Calculated properties

Crystal	Space group	System	Method	Result
CaPaV2O8	I-4m2	-	DFT (r2SCAN)	E_f -3.15 eV/atom
Br6ISeTa3	P3m1, No. 156	-	r2SCAN+rVV10	density-of-states mass of conduction electrons 6.1 m₀; effective density of states at the conduction band edge at 300 K 3.7e+20 cm⁻³; energy distance from the lowest conduction band to the next 0.93 eV; hole effective mass mh* 6.3 m₀; m*_DOS,h 11 m₀; hole effective density of states (Nv) at 300 K 8.7e+20 cm⁻³
Hf2NiPt	Amm2	-	DFT (r2SCAN)	E_f -0.84 eV/atom
CsO6SV	Pbcm, No. 57	-	DFT (r2SCAN)	c-axis electron effective mass 1.5 m₀
CaO21P6Ta2	C2/m, No. 12	-	DFT (r2SCAN)	atomisation energy per atom including spin-orbit effects 5.87 eV/atom
C16H23NO8	P1, No. 1	-	hybrid DFT (HSE06)	calculated smallest direct band-gap energy Eg,dir 3.94 eV; calculated E_gap with SO coupling 3.93 eV
KNaFeO3	C2/c	-	r2SCAN+U	Na quadrupolar coupling constant CQ (absolute value) 2.45 MHz; highest-frequency Na NQR line 1.25 MHz; iron electric field gradient (Vzz) -4.07 ×10²¹ V/m²; asymmetry parameter of the electric field gradient at Fe 0.77
lanthanum magnesium indium oxide (LaMgIn4O8)	R3m, No. 160	-	DFT (r2SCAN)	real part of the dielectric function at 633 nm 1.5; imaginary part of the dielectric function at 633 nm 0.92
zirconium cobalt platinum silicide (Zr2CoPt3Si4)	P-4m2, No. 115	-	DFT (r2SCAN)	calculated energy band gap 0.00 eV
ClFeO7Te3	P2_1/c, No. 14	-	r2SCAN+U+rVV10	energy separation to the next valence band of the same spin 0.00 eV
potassium titanium selenide (K2Ti2Se5)	C2/c, No. 15	-	r2SCAN+rVV10	3p-projected electron count per K site in the occupied bands 6.0; occupied K 3p band center relative to the valence band maximum -13.20 eV; 3d-projected electron count per Ti site in the occupied bands 2.6; occupied Ti 3d band center relative to the valence band maximum -2.09 eV; 4p-projected electron count per Se site in the occupied bands 4.7; occupied Se 4p band center relative to the valence band maximum -1.91 eV
rubidium gold antimonide (Rb5AuSb2)	R-3m, No. 166	Mössbauer hyperfine parameters of 121Sb	r2SCAN+rVV10	isomeric shift of Sb referred to InSb 0.99 mm/s; electric quadrupole interaction parameter eQV_zz for antimony -4.99 mm/s; antimony electric field gradient (Vzz) 11.4 ×10²¹ V/m²; asymmetry parameter of the electric field gradient at Sb 0.00
Ag2AuGeSe4	I-4, No. 82	-	r2SCAN+rVV10	interband part of Im ε(ω) at a photon energy of 0.5 eV 15; interband part of Im ε(ω) at a photon energy of 0.75 eV 14; interband part of Im ε(ω) at a photon energy of 1 eV 6.1; interband part of Im ε(ω) at a photon energy of 1.25 eV 3.2; interband part of Im ε(ω) at a photon energy of 1.5 eV 2.2; interband part of Im ε(ω) at a photon energy of 2 eV 4.7
Pb2P2S6	P21/c	-	DFT (r2SCAN)	elastic stiffness constant C44 22.4 GPa; elastic stiffness constant C55 21.4 GPa; elastic stiffness constant C66 16.5 GPa; elastic stiffness constant C15 -1.7 GPa; elastic stiffness constant C25 0.3 GPa; elastic stiffness constant C35 1.6 GPa
Zn-Al compound ZnAl	R-3m, No. 166	-	DFT (r2SCAN)	position of the reflectivity dip 670 nm; reflectivity at the dip wavelength 83 %
olivine-type ErGeNaO4	-	-	DFT (r2SCAN)	K0 101 GPa
sodium bismuth chromium selenide (Na3Bi2CrSe6)	C2/m, No. 12	-	r2SCAN+rVV10	opposite-spin valence band edge below the VBM 0.02 eV; conduction band edge splitting ΔEc between spin channels 0.68 eV
potassium sodium fluoride (K5NaF6)	C2/m, No. 12	-	DFT (r2SCAN)	sodium electric field gradient (Vzz) -0.129 ×10²¹ V/m²; asymmetry parameter of the electric field gradient at Na 0.43; Na quadrupolar coupling constant CQ (absolute value) 0.324 MHz; highest-frequency Na NQR line 0.167 MHz
rubidium thallium antimonide (Rb3TlSb2)	Ibam, No. 72	-	r2SCAN+rVV10	shortest Tl–Sb distance 2.99 Å; shortest Rb–Sb distance 3.62 Å
Pd-Au compound Pd3Au	Imm2, No. 44	-	DFT (r2SCAN)	4d-projected electron count per Pd site in the occupied bands 9.3; mean energy of the filled palladium 4d states measured from the Fermi level -2.24 eV; 5d-projected electron count per Au site in the occupied bands 9.7; mean energy of the filled gold 5d states measured from the Fermi level -3.97 eV
Fe-Rh-Ir compound FeRh9Ir2	P4/mmm, No. 123	-	DFT (r2SCAN)	Drude plasma frequency 4.67 eV; square root of the mean-square Fermi velocity 3.31 ×10⁵ m/s; resistivity–mean free path product (ρλ) 8.29 ×10⁻¹⁶ Ω m²; minimum plasma frequency 3.83 eV; Drude plasma energy (maximum over directions) 5.04 eV; ρ0λ along the best axis 7.31 ×10⁻¹⁶ Ω m²
rhombohedral AgBiSe2	R-3m, No. 166	-	r2SCAN shifted to the HSE06 gap + SOC	calculated absorption onset relative to the band gap 0.55 eV; photon energy hν at the 10 per micron onset of direct absorption 1.34 eV; optical absorption coefficient for vertical transitions at a wavelength of 589 nm 80 per μm; maximum theoretical PV efficiency for a 0.5-micrometer-thick absorber (direct absorption only) 8.6 %
Y-Ni-Cu compound Y2NiCu3	Pmm2, No. 25	-	DFT (r2SCAN)	V/N 17.9 Å³/atom
NaPu2F8	P-1	-	r2SCAN+U	resistivity × MFP, worst axis 497 ×10⁻¹⁶ Ω m²; spin polarization of the current 100 %
Ca2EuCu2O4Cl2	I4/mmm	-	r2SCAN+U	Ca 3d contribution to N(EF) in states per eV per Ca atom 0.017; Eu 5d contribution to N(EF) in states per eV per Eu atom 0.004; Eu 4f contribution to N(EF) in states per eV per Eu atom 4.63; Cu 3d contribution to N(EF) in states per eV per Cu atom 0.27; O 2p contribution to N(EF) in states per eV per O atom 0.14; Cl 3p contribution to N(EF) in states per eV per Cl atom 0.004
Ce2ClH2I3	P3m1, No. 156	-	r2SCAN+rVV10	mean net atomic charge of Ce from Bader analysis 1.83 e; mean net atomic charge of H from Bader analysis -0.60 e; mean net atomic charge of I from Bader analysis -0.58 e; mean net atomic charge of Cl from Bader analysis -0.72 e
BaO8P2Si	R-3m, No. 166	-	DFT (r2SCAN)	average QTAIM atomic volume of Ba 27.3 Å3; average QTAIM atomic volume of Si 2.4 Å3; average QTAIM atomic volume of P 2.6 Å3; average QTAIM atomic volume of O 15.0 Å3
WPt6Cu5	Cmmm	-	DFT (r2SCAN)	interband part of Im ε(ω) at a photon energy of 3 eV 18; interband part of Im ε(ω) at a photon energy of 5 eV 6.5
La-Ni-Au compound La3NiAu	C2/m, No. 12	-	DFT (r2SCAN)	average QTAIM atomic volume of La 28.1 Å3; average QTAIM atomic volume of Ni 21.6 Å3; average QTAIM atomic volume of Au 34.6 Å3
Zr4NbC5	I4/mmm	-	DFT (r2SCAN)	real part of the dielectric function at 633 nm 7.1; imaginary part of the dielectric function at 633 nm 15
AgP3Se6	C2	-	r2SCAN + SOC	spin splitting ΔEVB 12 meV; linear spin-splitting coefficient for holes 0.22 eV Å; conduction band spin-splitting energy 50 meV
Ni-Cu compound Ni5Cu	P-6m2, No. 187	-	DFT (r2SCAN)	resistivity × MFP, worst axis 19.5 ×10⁻¹⁶ Ω m²